Simulation summary

* K₂CaUS₄ (space group P2/m, monoclinic): r2SCAN+rVV10 b-axis hole effective mass 0.70 m_0, effective mass of holes at an angle of 18° to [101] 32 m_0
* BeNH (space group P4/nmm): r2SCAN+rVV10 m* of holes parallel to the (001) plane 0.98 m_0, effective hole mass along the crystallographic c axis 4.2 m_0
* PrMn2O5 (space group Pbam): r2SCAN+U effective hole mass along the crystallographic c axis 4.9 m_0, a-axis hole mass mh,a 5.2 m_0
* K₃Sr₂NpO₆ (space group C2/m, monoclinic): DFT (r2SCAN) effective mass of holes at an angle of 8° to [101̄] 16 m_0, effective mass of holes at an angle of 5° to [101] 25 m_0
* Ca₂FeO₃Cl (space group P4/nmm, tetragonal): r2SCAN+U m* of holes parallel to the (001) plane 0.92 m_0
* La₂HgO₄ (space group C2/m, monoclinic): DFT (r2SCAN) b-axis hole effective mass 4.3 m_0, m* of holes at 2° from the a-axis 4.5 m_0, hole effective mass at 2° from the normal to the ab plane 15 m_0
* AcGaSe₃ (space group C2/m, monoclinic): r2SCAN+rVV10 b-axis hole effective mass 0.55 m_0, hole effective mass at 21° from the normal to the ab plane 0.93 m_0, mh* along [101̄] 1.3 m_0
* Cu₆Zn₃Sn₃Se₄S₈ (space group Cm, monoclinic): DFT (r2SCAN) b-axis hole effective mass 0.33 m_0, hole effective mass at 4° from the normal to the ab plane 1.1 m_0, m* of holes at 4° from the a-axis 1.6 m_0
* SrInBr₂Cl (space group P2₁/m, monoclinic): r2SCAN+rVV10 b-axis hole effective mass 4.5 m_0, m* of holes at 4° from the a-axis 5.2 m_0, hole effective mass at 4° from the normal to the ab plane 16 m_0
* Pb2ZrTiO6 (space group Pm): DFT (r2SCAN) b-axis hole effective mass 0.40 m_0, effective hole mass along the crystallographic c axis 0.68 m_0, hole effective mass perpendicular to the bc plane 1.1 m_0
* Tm5As2O10Cl (space group C2/m): DFT (r2SCAN) m* of holes at 6° from the a-axis 1.5 m_0, hole effective mass at 6° from the normal to the ab plane 12 m_0, b-axis hole effective mass 13 m_0
* GaS2 (space group P-1): r2SCAN+rVV10 m* of holes at 6° from the a-axis 1.7 m_0, hole effective mass at 18° from the normal to the ab plane 3.4 m_0, hole effective mass mh* at 22° from [010] 5.3 m_0
* AgSb₃S₅ (space group C2/m, monoclinic): DFT (r2SCAN) b-axis hole effective mass 0.32 m_0, hole effective mass at 2° from the a* axis 0.45 m_0, effective hole mass along a direction tilted 2° from the c axis 0.73 m_0
* C₁₆H₁₄N₄NiO₆S₄ (space group P1̄, triclinic): r2SCAN+rVV10 m* of holes at 7° from the a-axis 11 m_0, hole effective mass mh* at 16° from [010] 21 m_0
* C₁₆H₁₀Cl₂N₂O₄ (space group P2₁/c, monoclinic): r2SCAN+rVV10 m* of holes at 3° from the a-axis 4.2 m_0, b-axis hole effective mass 38 m_0, hole effective mass at 3° from the normal to the ab plane 49 m_0
* C₂H₈N₁₀O₄ (space group P2₁/c, monoclinic): r2SCAN+rVV10 effective mass of holes at an angle of 12° to [101] 8.0 m_0, b-axis hole effective mass 16 m_0, effective mass of holes at an angle of 4° to [101̄] 23 m_0